Formula	Space group	System	Functional	Result	expt.
NbCoNiAl	F-43m	(110) surface, 6.3 Å film	r2SCAN	near-Fermi-level density of states (DOS, window half-width ≈ 0.2 eV) 0.676 states/eV per atom; spin polarization ratio near the Fermi energy -1.90 %; max. atomic spin moment ms 1.196 μ_B	-
monoclinic Sc₂O₃	-	O-site P (site 3 of 5), 1 in 27	AK13	theoretical largest eigenvalue gap in the neighborhood of the Fermi level 1.297 eV; theoretical gap between the highest occupied and lowest unoccupied levels 1.244 eV	undoped Sc2O3 (cubic, Ia-3): band gap 6.0 eV